Computed values

According to r2SCAN meta-GGA, BePb4SSe4 in I4/m has a hole eff. mass (directional harmonic avg.) of 0.313 m_e.
According to BLYP+D3(BJ), LuInTe3 in Cmc2_1 has a hole eff. mass (directional harmonic avg.) of 0.362 m_e.
According to WC, Ca3Al3Sn2NbO14 in P321 has a hole eff. mass (directional harmonic avg.) of 2.702 m_e.
At the HSE06+D3(BJ) level, C6H4BCl3N2Te in C2/m (remark: doubtful) shows a hole eff. mass (directional harmonic avg.) of 1.383 m_e.
At the PBEsol+D3(BJ) level, Al2In4SbPAs4 in Cm shows a hole eff. mass (directional harmonic avg.) of 0.088 m_e.
According to r2SCAN meta-GGA, Ag3GeF7 in R3m (-3% uniaxial strain along [11-20]) (remark: doubtful) has a hole eff. mass (directional harmonic avg.) of 4.490 m_e.
At the GLLB-SC level, LiAlO2 in P63/mmc (at 8 GPa) shows a hole eff. mass (directional harmonic avg.) of 1.446 m_e.
According to DFT-LDA, C8H8ClNO6 in P-1 (at 4 GPa) (remark: doubtful) has a hole eff. mass (directional harmonic avg.) of 3.545 m_e.
According to EV93, La4SiGeBr4 in P2/m (remark: doubtful) has a hole eff. mass (directional harmonic avg.) of 0.973 m_e.
According to GLLB-SC, CdGeCl6 in R-3 (on the lattice of CdSnCl6) has a hole eff. mass (directional harmonic avg.) of 2.100 m_e.
At the r2SCAN meta-GGA level, Lu2CCl2 in R-3m (+2% uniaxial strain along [1-100], other dimensions held) shows a hole eff. mass (directional harmonic avg.) of 1.009 m_e.
At the r2SCAN meta-GGA level, Cu2SiSe3 in Cc shows a hole eff. mass (directional harmonic avg.) of 0.291 m_e.
According to r2SCAN+D3(BJ), C16H4Br4N4 in P-1 (remark: doubtful) has a hole eff. mass (directional harmonic avg.) of 1.014 m_e.
According to WC, BaGe3O4 in P-62c has a hole eff. mass (directional harmonic avg.) of 0.771 m_e.
At the DFT (PBEsol) level, GaScO3 in R3m shows a hole eff. mass (directional harmonic avg.) of 0.651 m_e.
At the mBJ level, Cd4ZnSe5 in I-4 shows a hole eff. mass (directional harmonic avg.) of 0.391 m_e.